Computed values

harmonic transition-state theory on optB88-vdW//rev-vdW-DF2 run on the reaction Pt(Cp)* → Pt* + (Cp)* on Si-terminated PtSi(011) (axes b < a < c) (remark: the same calculation in rev-vdW-DF2 missed its lab check on barriers; the saddle has no imaginary mode on a rigid slab) finished: 200 °C forward rate constant, log10(k/s⁻¹) = 7.7, 300 °C forward rate constant, log10(k/s⁻¹) = 8.8, 400 °C forward rate constant, log10(k/s⁻¹) = 9.6, log10 of the reverse rate constant in s⁻¹ at 300 °C, per site at unit coverages = 12.2
harmonic transition-state theory on rev-vdW-DF2 run on direct dissociation of CH* to adsorbed C and adsorbed H over Ir(111) (remark: this method missed its lab check on barriers) finished: 200 °C forward rate constant, log10(k/s⁻¹) = 2.6, 300 °C forward rate constant, log10(k/s⁻¹) = 4.5, 400 °C forward rate constant, log10(k/s⁻¹) = 5.8, log10 of the reverse rate constant in s⁻¹ at 300 °C, per site at unit coverages = 7.6
harmonic transition-state theory on r²SCAN+rVV10//rev-vdW-DF2 run on reaction Ni(cyclo[CCHCHCHCH])(Cp)* → Ni(Cp)* + cyclo[CCHCHCHCH]* on Ni/Si-terminated NiSi(111) (remark: the same calculation in rev-vdW-DF2 missed its lab check on barriers; the saddle has no imaginary mode on a rigid slab) finished: 200 °C forward rate constant, log10(k/s⁻¹) = 11.8, 300 °C forward rate constant, log10(k/s⁻¹) = 11.9, 400 °C forward rate constant, log10(k/s⁻¹) = 12.0, log10 of the reverse rate constant in s⁻¹ at 300 °C, per site at unit coverages = 6.4
harmonic transition-state theory on RPBE//rev-vdW-DF2 run on BHN(CH3)2* → N(CH3)2* + BH* on Mo(110) finished: 200 °C forward rate constant, log10(k/s⁻¹) = -0.9, 300 °C forward rate constant, log10(k/s⁻¹) = 1.6, 400 °C forward rate constant, log10(k/s⁻¹) = 3.3, log10 of the reverse rate constant in s⁻¹ at 300 °C, per site at unit coverages = 5.9
harmonic transition-state theory on RPBE//rev-vdW-DF2 run on the reaction CHNH2* → NH2* + CH* on Ni(111) finished: 200 °C forward rate constant, log10(k/s⁻¹) = 5.2, 300 °C forward rate constant, log10(k/s⁻¹) = 6.7, 400 °C forward rate constant, log10(k/s⁻¹) = 7.7, log10 of the reverse rate constant in s⁻¹ at 300 °C, per site at unit coverages = 2.3
harmonic transition-state theory on RPBE//rev-vdW-DF2 run on CH3NC(CH3)NCH2* → CH3CNCH3* + CH2N* on Al/Sc-terminated Al3Sc(111) finished: 200 °C forward rate constant, log10(k/s⁻¹) = 1.2, 300 °C forward rate constant, log10(k/s⁻¹) = 3.1, 400 °C forward rate constant, log10(k/s⁻¹) = 4.4, log10 of the reverse rate constant in s⁻¹ at 300 °C, per site at unit coverages = 2.1, log10 of the fraction of gas-phase collisions with the surface that lead to reaction at 300 °C = -1.4
harmonic transition-state theory on optB88-vdW//rev-vdW-DF2 run on TaN(10-11) surface reaction CH3C(CH2)CH2* → CH3C(CH)CH2* + H* (ε phase, N-terminated slab) (remark: the same calculation in rev-vdW-DF2 missed its lab check on barriers) finished: 200 °C forward rate constant, log10(k/s⁻¹) = 6.2, 300 °C forward rate constant, log10(k/s⁻¹) = 7.6, 400 °C forward rate constant, log10(k/s⁻¹) = 8.6, log10 of the reverse rate constant in s⁻¹ at 300 °C, per site at unit coverages = 0.3
harmonic transition-state theory on RPBE//rev-vdW-DF2 run on COOH* dissociation to COH* + O* at the (10-11) surface of ruthenium finished: 200 °C forward rate constant, log10(k/s⁻¹) = 5.9, 300 °C forward rate constant, log10(k/s⁻¹) = 7.1, 400 °C forward rate constant, log10(k/s⁻¹) = 8.1, log10 of the reverse rate constant in s⁻¹ at 300 °C, per site at unit coverages = -2.3
harmonic transition-state theory on r²SCAN+rVV10//rev-vdW-DF2 run on elementary step *WH → *W + *H on W(110) (remark: the same calculation in rev-vdW-DF2 missed its lab check on barriers) finished: 200 °C forward rate constant, log10(k/s⁻¹) = 12.5, 300 °C forward rate constant, log10(k/s⁻¹) = 12.6, 400 °C forward rate constant, log10(k/s⁻¹) = 12.7, log10 of the reverse rate constant in s⁻¹ at 300 °C, per site at unit coverages = 9.6
harmonic transition-state theory on optB88-vdW//rev-vdW-DF2 run on the reaction AlF2I* → AlF2* + I* on Al/Ni-terminated NiAl(110) (remark: the same calculation in rev-vdW-DF2 missed its lab check on barriers; a bond is so stretched that an adsorbate may be little more than its pieces) finished: 200 °C forward rate constant, log10(k/s⁻¹) = 11.2, 300 °C forward rate constant, log10(k/s⁻¹) = 11.4, 400 °C forward rate constant, log10(k/s⁻¹) = 11.6
harmonic transition-state theory on RPBE//rev-vdW-DF2 run on surface reaction Al(CH3CH(CH2)CH3)3F(ads) + TiF3(ads) → Al(CH3CH(CH2)CH3)2F(ads) + Ti(CH3CH(CH2)CH3)F3(ads) on Al3Ti(110) with Al termination (remark: the barrier may be too low, as DFT didn't follow the whole path) finished: common logarithm of the rate constant of the forward reaction in s⁻¹ per site, at 200 °C and unit coverages = 6.8, common logarithm of the rate constant of the forward reaction in s⁻¹ per site, at 300 °C and unit coverages = 7.8, common logarithm of the rate constant of the forward reaction in s⁻¹ per site, at 400 °C and unit coverages = 8.5, log10 of the reverse rate constant in s⁻¹ at 300 °C, per site at unit coverages = 3.8
harmonic transition-state theory on rev-vdW-DF2 run on the reaction RhCl(PF3)2* → Rh(PF3)2* + Cl* on Rh(111) precovered with 5.7 NH per nm², 1.57 nm² cell (remark: this method missed its lab check on clean surfaces' barriers; may be too fast, as any rise to the separated fragments isn't counted) finished: 200 °C forward rate constant, log10(k/s⁻¹) = 8.4, 300 °C forward rate constant, log10(k/s⁻¹) = 9.2, 400 °C forward rate constant, log10(k/s⁻¹) = 9.7, log10(reaction probability per collision from the gas) at 300 °C, site blocking by the layer ignored = 0.0
harmonic transition-state theory on r²SCAN+rVV10//rev-vdW-DF2 run on the reaction AlH(CH3)2I* → AlH(CH3)I* + CH3* on Al-terminated θ-CuAl2(001) (remark: the same calculation in rev-vdW-DF2 missed its lab check on barriers) finished: 200 °C forward rate constant, log10(k/s⁻¹) = 5.9, 300 °C forward rate constant, log10(k/s⁻¹) = 6.8, 400 °C forward rate constant, log10(k/s⁻¹) = 7.5, log10 of the reverse rate constant in s⁻¹ at 300 °C, per site at unit coverages = 4.6
harmonic transition-state theory on RPBE//rev-vdW-DF2 run on AlCl2* dissociation to AlCl* + Cl* at the (111) surface of copper finished: 200 °C forward rate constant, log10(k/s⁻¹) = 8.2, 300 °C forward rate constant, log10(k/s⁻¹) = 8.9, 400 °C forward rate constant, log10(k/s⁻¹) = 9.5, log10 of the reverse rate constant in s⁻¹ at 300 °C, per site at unit coverages = 12.0
harmonic transition-state theory on rev-vdW-DF2 run on CH2CHCH(ads) → CHCHCH(ads) + H(ads) on IrAl(110) with mixed Al/Ir termination (remark: this method missed its lab check on barriers) finished: 200 °C forward rate constant, log10(k/s⁻¹) = 10.5, 300 °C forward rate constant, log10(k/s⁻¹) = 11.0, 400 °C forward rate constant, log10(k/s⁻¹) = 11.4, log10 of the reverse rate constant in s⁻¹ at 300 °C, per site at unit coverages = 5.8
harmonic transition-state theory on optB88-vdW//rev-vdW-DF2 run on elementary step star-C4(ads) → CCC(ads) + C(ads) on the Al termination of RuAl(100), star-C4: three bare carbon atoms around a fourth (remark: the same calculation in rev-vdW-DF2 missed its lab check on barriers) finished: 200 °C forward rate constant, log10(k/s⁻¹) = 9.7, 300 °C forward rate constant, log10(k/s⁻¹) = 10.4, 400 °C forward rate constant, log10(k/s⁻¹) = 10.8, log10 of the reverse rate constant in s⁻¹ at 300 °C, per site at unit coverages = -2.9
harmonic transition-state theory on optB88-vdW//rev-vdW-DF2 run on surface reaction NH3* + O* → NH2* + OH* on the Ru/Si-terminated (110) surface of CsCl-type RuSi (remark: the same calculation in rev-vdW-DF2 missed its lab check on barriers) finished: common logarithm of the rate constant of the forward reaction in s⁻¹ per site, at 200 °C and unit coverages = 4.9, common logarithm of the rate constant of the forward reaction in s⁻¹ per site, at 300 °C and unit coverages = 6.1, common logarithm of the rate constant of the forward reaction in s⁻¹ per site, at 400 °C and unit coverages = 6.9, log10 of the reverse rate constant in s⁻¹ at 300 °C, per site at unit coverages = 9.1
harmonic transition-state theory on r²SCAN+rVV10//rev-vdW-DF2 run on reaction Si2H6* → 2 SiH3* on Si-terminated tetragonal MoSi2(112) precovered with 12.1 O per nm², 1.24 nm² cell (remark: the same calculation in rev-vdW-DF2 missed its lab check on clean surfaces' barriers; the surface itself rearranges; the layer has a lower arrangement that the search missed; the layer rearranges into a lower form than its reference; may include a further rebuilding of the surface; only an estimate, as no saddle converged) finished: 200 °C forward rate constant, log10(k/s⁻¹) = -11.0, 300 °C forward rate constant, log10(k/s⁻¹) = -7.0, 400 °C forward rate constant, log10(k/s⁻¹) = -4.3, log10 of the reverse rate constant in s⁻¹ at 300 °C, per site at unit coverages = -6.9
harmonic transition-state theory on optB88-vdW//rev-vdW-DF2 run on the reaction BBB* → B2* + B* on Si-terminated NiSi2(111) (remark: the same calculation in rev-vdW-DF2 missed its lab check on barriers; the surface itself rearranges) finished: 200 °C forward rate constant, log10(k/s⁻¹) = 3.6, 300 °C forward rate constant, log10(k/s⁻¹) = 5.3, 400 °C forward rate constant, log10(k/s⁻¹) = 6.6
harmonic transition-state theory on rev-vdW-DF2 run on surface reaction SiCl3CH2CHCH2_ads → CH2CHCH2_ads + SiCl3_ads on CoSi2(111), Si termination (remark: this method missed its lab check on barriers) finished: 200 °C forward rate constant, log10(k/s⁻¹) = -1.4, 300 °C forward rate constant, log10(k/s⁻¹) = 1.3, 400 °C forward rate constant, log10(k/s⁻¹) = 3.1, log10 of the reverse rate constant in s⁻¹ at 300 °C, per site at unit coverages = -6.3, log10 of the fraction of gas-phase collisions with the surface that lead to reaction at 300 °C = -12.5
harmonic transition-state theory on r²SCAN+rVV10//rev-vdW-DF2 run on the reaction SiBrI3* → SiBrI2* + I* on Si-terminated C54-TiSi2(111) (remark: the same calculation in rev-vdW-DF2 missed its lab check on barriers) finished: 200 °C forward rate constant, log10(k/s⁻¹) = 10.6, 300 °C forward rate constant, log10(k/s⁻¹) = 11.0, 400 °C forward rate constant, log10(k/s⁻¹) = 11.3, log10 of the reverse rate constant in s⁻¹ at 300 °C, per site at unit coverages = 0.1, log10 of the fraction of gas-phase collisions with the surface that lead to reaction at 300 °C = -0.8
harmonic transition-state theory on RPBE//rev-vdW-DF2 run on splitting of surface-bound PF into adsorbed fluorine and phosphorus atoms on Si-terminated Mo3Si(110) finished: 200 °C forward rate constant, log10(k/s⁻¹) = 12.5, 300 °C forward rate constant, log10(k/s⁻¹) = 12.5, 400 °C forward rate constant, log10(k/s⁻¹) = 12.6, log10 of the reverse rate constant in s⁻¹ at 300 °C, per site at unit coverages = -0.4
harmonic transition-state theory on RPBE//rev-vdW-DF2 run on step in which adsorbed Ti(NH2)F4 and adsorbed H react to give adsorbed Ti(NH2)F3 and adsorbed HF on N/Ti-terminated TiN(100) (remark: a reactant or product has no intact minimum) finished: common logarithm of the rate constant of the forward reaction in s⁻¹ per site, at 200 °C and unit coverages = -3.1, common logarithm of the rate constant of the forward reaction in s⁻¹ per site, at 300 °C and unit coverages = -0.2, common logarithm of the rate constant of the forward reaction in s⁻¹ per site, at 400 °C and unit coverages = 1.8
harmonic transition-state theory on r²SCAN+rVV10//rev-vdW-DF2 run on reaction Al(CH2CHCH2)(N(CH3)2)2* → Al(CH2CHCH2)(N(CH3)2)* + N(CH3)2* on Al/Rh-terminated RhAl(110) (remark: the same calculation in rev-vdW-DF2 missed its lab check on barriers) finished: 200 °C forward rate constant, log10(k/s⁻¹) = 4.9, 300 °C forward rate constant, log10(k/s⁻¹) = 6.5, 400 °C forward rate constant, log10(k/s⁻¹) = 7.7, log10 of the reverse rate constant in s⁻¹ at 300 °C, per site at unit coverages = 6.6, log10 of the fraction of gas-phase collisions with the surface that lead to reaction at 300 °C = 0.0
harmonic transition-state theory on optB88-vdW//rev-vdW-DF2 run on splitting of surface-bound AlH into adsorbed aluminum and hydrogen atoms on Co(0001) (remark: the same calculation in rev-vdW-DF2 missed its lab check on barriers; the saddle is mainly another motion than the bond's breaking) finished: 200 °C forward rate constant, log10(k/s⁻¹) = 5.9, 300 °C forward rate constant, log10(k/s⁻¹) = 7.1, 400 °C forward rate constant, log10(k/s⁻¹) = 7.9, log10 of the reverse rate constant in s⁻¹ at 300 °C, per site at unit coverages = 7.1
harmonic transition-state theory on rev-vdW-DF2 run on Al(CH3)F(ads) → Al(CH3)(ads) + F(ads) on CoAl(110) with mixed Al/Co termination (remark: this method missed its lab check on barriers) finished: 200 °C forward rate constant, log10(k/s⁻¹) = 6.5, 300 °C forward rate constant, log10(k/s⁻¹) = 7.7, 400 °C forward rate constant, log10(k/s⁻¹) = 8.4, log10 of the reverse rate constant in s⁻¹ at 300 °C, per site at unit coverages = 12.1
harmonic transition-state theory on optB88-vdW//rev-vdW-DF2 run on chlorine transfer from SiH2Cl2* to the Sc/Si-terminated ScSi(010) surface (c < a < b axis convention) to give SiH2Cl* and Cl* (remark: the same calculation in rev-vdW-DF2 missed its lab check on barriers; it probably has a faster way to split; no saddle was found on the path) finished: 200 °C forward rate constant, log10(k/s⁻¹) = 13.0, 300 °C forward rate constant, log10(k/s⁻¹) = 13.1, 400 °C forward rate constant, log10(k/s⁻¹) = 13.1, log10 of the fraction of gas-phase collisions with the surface that lead to reaction at 300 °C = 0.0
harmonic transition-state theory on RPBE//rev-vdW-DF2 run on H atom transfer from adsorbed CNH to the Si-terminated NbSi2(10-12) surface, leaving CN* (remark: the surface itself rearranges) finished: 200 °C forward rate constant, log10(k/s⁻¹) = 0.5, 300 °C forward rate constant, log10(k/s⁻¹) = 2.8, 400 °C forward rate constant, log10(k/s⁻¹) = 4.5, log10 of the reverse rate constant in s⁻¹ at 300 °C, per site at unit coverages = 3.1
harmonic transition-state theory on rev-vdW-DF2 run on the reaction SiH3I* → SiH2I* + H* on Si-terminated TiSi(210) (axes b < c < a) (remark: this method missed its lab check on barriers; it probably has a faster way to split) finished: 200 °C forward rate constant, log10(k/s⁻¹) = 11.8, 300 °C forward rate constant, log10(k/s⁻¹) = 12.1, 400 °C forward rate constant, log10(k/s⁻¹) = 12.3, log10 of the reverse rate constant in s⁻¹ at 300 °C, per site at unit coverages = 11.9, log10 of the fraction of gas-phase collisions with the surface that lead to reaction at 300 °C = 0.0
harmonic transition-state theory on RPBE//rev-vdW-DF2 run on IrSi(011) surface reaction cyclo[C(CH2CH3)(SiH3)CHCHCHCH]* → cyclo[C(CH2CH3)(SiH2)CHCHCHCH]* + H* (silicon termination, unit cell with b < a < c) (remark: a much lower path may exist; it probably has a faster way to split; only an estimate, as no saddle converged) finished: 200 °C forward rate constant, log10(k/s⁻¹) = -2.0, 300 °C forward rate constant, log10(k/s⁻¹) = 0.6, 400 °C forward rate constant, log10(k/s⁻¹) = 2.4, log10 of the reverse rate constant in s⁻¹ at 300 °C, per site at unit coverages = -10.6, log10 of the fraction of gas-phase collisions with the surface that lead to reaction at 300 °C = -17.8
harmonic transition-state theory on rev-vdW-DF2 run on H atom transfer from adsorbed CH4 to the Al-terminated Al3Ta(110) surface, leaving CH3* (remark: this method missed its lab check on barriers) finished: 200 °C forward rate constant, log10(k/s⁻¹) = -5.4, 300 °C forward rate constant, log10(k/s⁻¹) = -2.6, 400 °C forward rate constant, log10(k/s⁻¹) = -0.6, log10 of the reverse rate constant in s⁻¹ at 300 °C, per site at unit coverages = 2.9, log10 of the fraction of gas-phase collisions with the surface that lead to reaction at 300 °C = -14.0
harmonic transition-state theory on r²SCAN+rVV10//rev-vdW-DF2 run on Cl atom transfer from adsorbed SiH3Cl to the Si-terminated TaSi2(10-12) surface, leaving SiH3* (remark: the same calculation in rev-vdW-DF2 missed its lab check on barriers; it probably has a faster way to split) finished: 200 °C forward rate constant, log10(k/s⁻¹) = 9.7, 300 °C forward rate constant, log10(k/s⁻¹) = 10.2, 400 °C forward rate constant, log10(k/s⁻¹) = 10.5, log10 of the reverse rate constant in s⁻¹ at 300 °C, per site at unit coverages = 5.0, log10 of the fraction of gas-phase collisions with the surface that lead to reaction at 300 °C = 0.0